Computed values

Measurements on GeO (phase not stated) find a formation enthalpy of -261.9 kJ/mol (298.15 K, brown form).
Q: What does SevenNet-0 (machine-learned potential) give for GeO (Pca21) (remark: doubtful: it includes the strain energy of another functional's geometry)?
A: The heat of formation is -1.3 eV/atom.

Q: What does r²SCAN give for AuCuS4 (P2/c)?
A: The heat of formation is -0.1 eV/atom.

Q: What does MACE-MPA-0 (machine-learned potential) give for Bi4O4TeS (Cmmm)?
A: The heat of formation is -1.0 eV/atom.

Q: What does PBEsol give for Sr3CaN2H2 (R-3m)?
A: The heat of formation is -0.7 eV/atom.

Q: What does r2SCAN+SOC give for LiAg4Cu (Amm2) (remark: doubtful: it includes the strain energy of another functional's geometry)?
A: The heat of formation is 0.0 eV/atom.

Task: estimate the r²SCAN result for Zr2TiIr2In3 (Amm2).
Answer: heat of formation -0.7 eV/atom

Task: estimate the r²SCAN result for Mg2CdZnSe4 (I-42m).
Answer: heat of formation -1.1 eV/atom

Q: What does HSE06+D3(BJ) give for Zr2TiSnTe8 (P2/m) (remark: doubtful: it includes the strain energy of another functional's geometry)?
A: The heat of formation is -0.7 eV/atom.

Task: estimate the r2SCAN+rVV10 result for MgSc2Fe (P4/mmm).
Answer: heat of formation 0.0 eV/atom

Task: estimate the BLYP result for La3IrSn3Ge2 (P-62m) (remark: doubtful: it includes the strain energy of another functional's geometry).
Answer: heat of formation -0.6 eV/atom

Q: What does SCAN+rVV10 give for Ga3NAsSb (Imm2) (remark: doubtful: it includes the strain energy of another functional's geometry)?
A: The heat of formation is 0.0 eV/atom.

Q: What does rev-vdW-DF2 give for Si8Se3S (Cm) (remark: doubtful: it relaxed to a cell whose proportions differ from the given one's by over 8%)?
A: The heat of formation is -0.2 eV/atom.

Task: estimate the TPSS result for Bi5Sb3O14 (P-1) (remark: doubtful: it includes the strain energy of another functional's geometry).
Answer: heat of formation -1.3 eV/atom

Task: estimate the r2SCAN+rVV10 result for LiScZrCoCu2Al3 (Pm).
Answer: heat of formation -0.3 eV/atom

Task: estimate the PBEsol result for Fe2CoPt7Ni4 (P4mm).
Answer: heat of formation -0.1 eV/atom

Task: estimate the rev-vdW-DF2 result for SbNbSe4 (C2/m).
Answer: heat of formation -0.5 eV/atom